First-principles data

Task: estimate the PBEsol on rescaled r2SCAN geometries result for the Al_Cu–Mo_Cu defect pair in copper (Fm3̄m, #225) (108-site supercell) (remark: not checked against measurements; may not be converged with the k-mesh; only an order of magnitude, with no vibrational entropy).
Answer: common logarithm of the equilibrium pair formation constant at 100 °C (pairs over the product of unbound solutes, each normalised per host atom, at infinite dilution) 2.3 and common logarithm of the equilibrium pair formation constant at 400 °C (pairs over the product of unbound solutes, each normalised per host atom, at infinite dilution) 2.0

Q: What does HSE06 on r2SCAN geometries give for a Ga atom (neighbours O at 1.86, 1.87 and 1.87 Å; H at 1.64 Å; nearest metal Ga at 3.01 Å; 1.64 Å from the defect) at interstitial H (charge -1; as H on metal; nearest metals Ga at 1.6 Å, In at 1.9 Å, Ga at 2.9 Å, In at 3.3 Å and Ga at 3.4 Å) in a-In–Ga–Zn–O with cation ratio In:Ga:Zn = 2:3:1 (remark: such values missed their lab check; a learned potential made the glass; usually not the lowest form at this charge; includes a lasting rearrangement of the glass)?
A: The ⁷¹Ga quadrupolar coupling constant C_Q is -14.3 MHz and the electric-field-gradient (EFG) asymmetry η is 0.52.

Task: estimate the ωB97M-V//r2SCAN+rVV10 result for CF2 adsorbed on bare monoclinic ZrO2(001) (coverage 0.93 per nm², reacted: split into CF (on O and Zr) and F (on Zr), 1 C-F bond opened) (remark: not checked against measurements; the surface is metastable, as it has a lower form; other products may be lower).
Answer: reactive chemisorption energy, gas-phase reference (negative = exothermic) -4.42 eV

Task: estimate the HSE06 on r2SCAN geometries result for a Ga atom (bonded to 5 O; to 4 O without the defect; 3.46 Å from the defect) at an O vacancy holding two H (charge 0; as two H on metals; the missing O was bonded to 1 In, 1 Ga and 1 Zn; nearest metals Ga at 1.7 Å, Zn at 2.1 Å, In at 2.3 Å, Ga at 3.3 Å and Ga at 3.7 Å) in a-In–Ga–Zn–O with cation ratio In:Ga:Zn = 1:4:1 (remark: such values missed their lab check; a learned potential made the glass).
Answer: ⁷¹Ga quadrupolar coupling constant C_Q -22.9 MHz

Task: estimate the rev-vdW-DF2//r2SCAN+rVV10 result for the reaction NH3 → NH2* + H* (dissociative adsorption) on monolayer h-BN (1.35 nm² cell) (remark: r2SCAN+rVV10 missed its lab check on barriers).
Answer: transition-state energy above the adsorbed reactants 1.68 eV, barrier height measured from the separated reactants 1.56 eV, ΔE‡_rev 0.08 eV and overall ΔE‡ (greatest rise from any state to any that follows it) 1.68 eV

Task: estimate the HSE06 on r2SCAN geometries result for a Ga atom (bonded to 4 O; to 5 O without the defect; 2.84 Å from the defect) at interstitial H (charge +1; as a hydroxyl; nearest metals Ga at 2.3 Å, Ga at 2.6 Å, In at 2.7 Å, Ga at 2.8 Å and In at 3.0 Å) in a-In–Ga–Zn–O with cation ratio In:Ga:Zn = 1:2:1 (remark: such values missed their lab check; a learned potential made the glass).
Answer: ⁷¹Ga quadrupolar coupling constant C_Q 15.1 MHz

Q: What does r2SCAN+rVV10 give for a 3-atom indium cluster supported on bare β-Si₃N₄(0001) (lowest form found, unreacted with the surface) (remark: this method missed its lab check; the surface is metastable, as it has a lower form)?
A: The Eb = [n E_adatom/slab − E_cluster/slab − (n − 1) E_slab]/n is 0.08 eV, the detachment energy of one atom to an isolated adatom is -0.43 eV and the energy released per atom on forming the adsorbed cluster from free gas-phase atoms (positive if exothermic) is 3.17 eV.

Task: estimate the r2SCAN+rVV10 result for the etch step *HfF4 + *O + HF(g) + H2O(g) → *HfF4-F + *O-H + H2O(g) (HF splitting its H-F bond over HfF4 and O, with H2O as the proton's relay) on fluorinated (1̄11)-oriented slab of monoclinic HfO₂ with 18.3 × 10¹⁴ fluorine atoms per cm² (at a site where one Hf atom starts bonded to O at 1.96, O at 1.98, O at 2.22, F at 2.01, F at 2.05, F at 2.14, F at 2.34 Å, 1.31 nm² cell) (remark: not checked against measurements; an adsorbed atom ends beneath the surface; other bonds change too; the surface is metastable, as it has a lower form).
Answer: energy of reaction at the most favorable site found, from isolated reactants to desorbed products -0.16 eV

Q: What does PBEsol give for the band of the symmetric Rh-C stretch of CH bonded to two C and Rh (mixed with the skeletal bend at CH bonded to two C and Rh; 2 modes per cell) at the reacting site after the step RuCp2 → Ru(C5H5)* + C5H5* on bare Rh(111) surface (1.0 nm² cell) (remark: not checked against measurements; the product may have lower forms)?
A: The out-of-plane IR intensity per cell is 0.2 km/mol.

Q: What does r2SCAN give for Cd-doped SiGe (F-43m, 6.25% of Ge sites substituted, 1.5×10²¹ cm⁻³) (ordered alloy, periodic array of neutral dopants, at the undoped r2SCAN lattice) (remark: the same calculation in HSE06 missed its lab check)?
A: The change in conductivity effective mass on including SOC (pristine host, rigid-band model, same hole density) is 3 %.

Task: estimate the r2SCAN result for an O atom (bonded to 3 In; 3.69 Å from the defect) at an O vacancy (charge 0; the missing O was bonded to 2 In and 2 Zn; nearest metals Zn at 1.5 Å, In at 1.9 Å, In at 2.3 Å, Zn at 2.3 Å and Zn at 3.5 Å) in a-In–Ga–Zn–O with cation ratio In:Ga:Zn = 3:1:1 (remark: not checked against measurements; a learned potential made the glass; it may ionize in a larger cell; with the core hole its sign may differ).
Answer: O 1s binding energy shift without final-state effects, relative to the O average in the defect-free film -0.15 eV and initial-state oxygen 1s core-electron binding energy minus that of the same atom without the defect -0.09 eV

Task: estimate the PBEsol ΔSCF on r2SCAN+rVV10 geometries result for a surface Ti atom (bonded to 7 Si, and to O of the adsorbate; level with the adsorbate-free surface's top heavy atom; one of 2 alike) beside intact adsorbed Mo(CO)6 on bare C54-TiSi2(001) (coverage 0.64 per nm²) (remark: its lab check passed, but had no case like this; the thin slab distorts; the surface is metastable, as it has a lower form; at best metastable, as a reacted form is lower).
Answer: Ti 2p3/2 BE shift from the substrate signal 0.62 eV

Task: estimate the HSE06 result for N_O in tetragonal rutile stannic oxide (net spin 2 μB at charge +1 and 1 μB at charge 0) (remark: one charge is never the lowest (negative U)).
Answer: ΔQ (+1/0) 3.00 amu^½ Å and maximum atomic displacement between charge states +1 and 0 0.19 Å

Task: estimate the r2SCAN-D4//ωB97X-D3(BJ) result for the gas-phase dissociative ionization e⁻ + SeH(NEt2) → Se(NEt2) + H⁺ + 2 e⁻ (remark: not checked against measurements).
Answer: reaction threshold energy from thermochemistry at 0 K 16.20 eV

Q: What does HSE06 ΔSCF give for an O atom (bonded to 4 Ga at 1.90 to 2.19 Å; 4.8 Å from the defect's centre; 3.5 Å into the β-Ga2O3 from the interface) at an O vacancy (charge +2; 3.1 Å into the β-Ga2O3 from the interface) in a stack of amorphous Al2O3 on β-Ga2O3(-201) (remark: atoms' shifts narrowly missed their lab check; one small model of the interface; the glass has partly ordered)?
A: The ΔBE of the O 1s level relative to the mean β-Ga₂O₃ line without the defect is 0.64 eV.

Q: What does rev-vdW-DF2 give for the band of the Al-N stretch of NH2 bonded to Al (mixed with the rock of NH2 bonded to Al; motion of the slab's own bonds; 5 modes per cell) at the reacting site after the step N-H* + MoO2Cl2 → N-MoO2Cl* + HCl on AlN(101̄0) fully covered with Al–NH₂ and N–H groups (one adsorbate per top-layer Al or N) (0.9 nm² cell) (remark: the product may have lower forms)?
A: The average bond length for the stretching mode is 1.836 Å.

Q: What does HSE06 give for In on Ge's site next to S on Ge's site in diamond-cubic Ge (Fd-3m) (at the measured lattice, charge 0, spin 1/2, about C3v symmetry, nucleus: S with 3 Ge at 2.47 to 2.48 Å and 1 In at 2.65 Å, part of the defect, 2.47 Å from the atom with the most spin) (remark: the cell is far too small for this state; sensitive to the k-mesh; the isotropic part lacks core polarization)?
A: The isotropic ³³S hyperfine constant is 272 MHz and the ³³S anisotropic hf interaction constant b (A_parallel = a_iso + 2b) is 4.40 MHz.

Task: estimate the r2SCAN result for Si_Cu at the Al-terminated θ-CuAl₂(001)/N-terminated WC-type TaN(0001) coincidence interface (substituting on the most compressed Cu site, one solute atom per 1.08 nm², matched at 3:15 surface cells, rotated by 15°, TaN strained by 0.1% and -3.7%) (remark: not checked against measurements; an idealized interface, with no sites tried inside the TaN).
Answer: E_seg vs. substitutional solute in bulk CuAl₂ (E_seg < 0: segregation favored) -0.14 eV

Task: estimate the r2SCAN result for Be on Ga's site next to C on O's site in β-Ga2O3 (C2/m) (charge +1, at a 4-fold site of Ga, 4-fold site of Ga and a 3-fold site of O, C1 symmetry, atom: the defect's Be, with 2 O and 1 C as neighbours).
Answer: largest principal self-force constant with all other atoms frozen 28.8 eV/Å², middle eigenvalue of the on-site force-constant matrix with all other atoms held fixed 23.2 eV/Å² and minimum principal value of the onsite force-constant tensor Φii (all other atoms clamped) 6.67 eV/Å²

Q: What does r2SCAN+rVV10//rev-vdW-DF2 give for the surface reaction (CH₃)₃CNH₂_ads → (CH₃)₃CNH_ads + H_ads on Mo(110) with 1.7 × 10¹⁴ cm⁻² of preadsorbed C₆H₆ (1.75 nm² cell) (remark: the same calculation in rev-vdW-DF2 missed its lab check on clean surfaces' barriers; the clean surface's cell may differ in width)?
A: The difference in gas-referenced transition-state energy between the covered and clean surfaces (covered − clean) is 0.29 eV.

Task: estimate the DD-r2SCAN result for Be on Ga's site next to Si on Ga's site in wurtzite GaN (P63mc) (in its lowest form at each charge) (remark: not checked against measurements).
Answer: relaxation volume in charge state 0 -11.9 Å³, rate of change of formation energy with (001) in-plane biaxial tensile strain at charge 0 255 meV/%, rate of change of the formation energy with uniaxial-stress tensile strain along [100], q = 0, lowest value over orientations 82 meV/% and dE_f/dε for uniaxial stress ∥ [100] (ε > 0 in tension, q = 0, max. over orientations) 87 meV/%

Q: What does rev-vdW-DF2 give for an ordered monolayer of the amine C4H11N (R-NH2 → RNH2*, R = butyl) on bare CoSi2(111), ending in a Si-Co-Si trilayer (4.1 molecules per nm², 2 per cell) (remark: not checked against measurements)?
A: The substrate work function before coating is 5.32 eV.

Task: estimate the PBE0-D4//rev-vdW-DF2 result for solid Fe(C11H16O2)(CO)3 (C11H16O2 has SMILES CC(C)(C)C(=O)OC1=CC=CCC1) (molecular crystal, space group P21/c, 4 formula units per primitive cell) (remark: the same calculation in rev-vdW-DF2 missed its lab check on differences between like compounds).
Answer: vibrationless sublimation energy Δ_subE at 0 K 93.8 kJ mol⁻¹, ΔH_sub(298 K) estimated as ΔE_static − 2RT 88.9 kJ mol⁻¹ and D4 contribution to ΔE_sub (static) 102.4 kJ mol⁻¹

Q: What does r2SCAN molecular dynamics give for one impact of a neutral 50 eV Ar atom on α-quartz SiO₂(0001) (9.7 geminal silanols per nm²) with 6.3 OH per nm² replaced by Cl (incident along the normal, aimed at a point 0.1 Å from the highest Si atom, on a line that passes 1.97 Å from Cl 2.7 Å above the top and 1.32 Å from H 1.7 Å above the top, slab at 0 K, depths below the host's highest atom, negative above it) (remark: the total energy wasn't well conserved; one trajectory, not a mean)?
A: The instantaneous projectile kinetic energy (t = 26.5 fs) is 45.39 eV, the instantaneous projectile kinetic energy (t = 30.9 fs) is 40.80 eV, the instantaneous projectile kinetic energy (t = 39.8 fs) is 12.42 eV, the instantaneous projectile kinetic energy (t = 87.7 fs) is 0.25 eV, the instantaneous projectile kinetic energy (t = 209 fs) is 0.36 eV and the instantaneous projectile kinetic energy (t = 331 fs) is 0.40 eV.

Q: What does r2SCAN+rVV10 give for Li/Hf co-substituted AlN in the layered hexagonal phase, kept flat, with cation-site fractions of 8.33% and 16.7%, respectively (stress-free, one quasi-random Al36Hf8Li4N48 cell)?
A: The effective coordination number (ECN) of N is 4.5 and the mean bond distance of N to its bonded neighbours is 1.985 Å.

Q: What does r2SCAN give for an O atom (neighbours Zn at 1.91 Å (which has 4 O), Zn at 1.96 Å (4 O), Zn at 2.02 Å (4 O), Zn at 2.02 Å (3 O); 2.6 Å from the defect) at an O vacancy holding one H (charge -1; as H on metal; the missing O was bonded to 4 Zn; nearest metals Zn at 1.7 Å, Zn at 1.8 Å, Zn at 1.9 Å, Zn at 2.1 Å and Zn at 3.2 Å) in non-crystalline In-Zn oxide of metal composition In:Zn = 1:5 (remark: not checked against measurements; a learned potential made the glass; it may ionize in a larger cell; metals trap two of the electrons, and in HSE06 such forms are almost never as stable as charge +1; without the cell's charged background, about 0.2 eV higher per unit of positive charge; with the core hole its sign may differ)?
A: The O 1s binding energy shift without final-state effects, relative to the O average in the defect-free film is -0.13 eV and the initial-state oxygen 1s core-electron binding energy minus that of the same atom without the defect is -0.29 eV.

Task: estimate the RPBE result for Ru substituting for W at the coincidence interface of tetragonal WSi₂(110) with Ta-terminated WC-type TaN(0001) (one solute atom per 0.71 nm², matched at 4:9 surface cells, rotated by 0.2°, TaN strained by 3.1% and 2.3%) (remark: the same calculation in r2SCAN missed its lab check; an idealized interface, with no sites tried inside the TaN; the conductor would break within itself first).
Answer: Rice-Wang strengthening energy per solute atom (positive = strengthening, negative = embrittling), solute remaining on the TaN surface 1.48 eV

Task: estimate the LAK on r2SCAN+rVV10 geometries result for γ-InSe (R3m) with 2 at.% of the In sublattice occupied by Ge (3.4×10^20 cm^-3) (bulk layered crystal, periodic array of neutral dopants, site beside 3 Se and 1 In (in its layer's upper half, along z), at the undoped r2SCAN+rVV10 lattice, site symmetry 3m, no spin-orbit coupling) (remark: not checked against measurements; another form is close in energy, and other methods may prefer it; the conduction band edge is ill-defined).
Answer: ΔE on doping (lowest sublevel of the split CB edge, majority spin) -0.457 eV, spectral weight of the lowest sublevel of the split conduction band edge (majority spin) 31 %, change in energy on doping of the second-lowest component of the split majority-spin conduction band edge 0.133 eV and spectral weight of the second-lowest component of the split conduction band edge, spin majority 68 %

Q: What does r2SCAN give for P bound to the C vacancy in AlCTi₂ (P6₃/mmc, #194) (P next to 6 Ti, including the vacancy's formation, P taken from PH3 with release of H2, removed C referred to the pure element) (remark: not checked against measurements)?
A: The solution energy without ZPE correction is 1.19 eV and the solution energy E_sol including zero-point energy is 1.03 eV.

Q: What does HSE06 on r2SCAN geometries give for an O atom (bonded to 1 In and 2 Ga; 3.99 Å from the defect) at interstitial H (charge -1; as a hydroxyl; nearest metals Ga at 2.6 Å, Ga at 2.7 Å, In at 2.9 Å, Ga at 3.0 Å and Ga at 3.4 Å) in InGaZnO₄ in the amorphous state (remark: such values missed their lab check; a learned potential made the glass; metals trap two of the electrons, and in HSE06 such forms are almost never as stable as charge +1; includes a lasting rearrangement of the glass)?
A: The ¹⁷O NMR quadrupolar coupling parameter C_Q is 5.13 MHz.

Task: estimate the r2SCAN+rVV10//rev-vdW-DF2 result for the reaction Ni(CH3CH(CH3)NC(CH3)NC(CH3)CH3)(iPr-amd)* → Ni(iPr-amd)* + CH3CH(CH3)NC(CH3)NC(CH3)CH3* on Al-terminated NiAl(100) (iPr-amd: N,N'-diisopropylacetamidinate) (remark: this method puts whole depositions too far uphill).
Answer: ΔrE for separately adsorbed species -1.38 eV

Task: estimate the HSE06 on r2SCAN geometries result for an O atom (bonded to 2 Ga and 2 Zn; 3.21 Å from the defect) at an O vacancy (charge 0; the missing O was bonded to 2 Ga and 1 Zn; nearest metals Ga at 1.6 Å, Zn at 1.7 Å, Ga at 2.8 Å, Zn at 3.0 Å and Ga at 3.2 Å) in non-crystalline Ga-Zn oxide of metal composition Ga:Zn = 1:1 (remark: such values missed their lab check; a learned potential made the glass).
Answer: ¹⁷O NMR quadrupolar coupling parameter C_Q 4.08 MHz